First-principles data

* WB2(0001)/SrTe(100) stack: r2SCAN+rVV10 minimum distance across the interface d_min 2.84 Å, dipole potential step across the interface 2.33 eV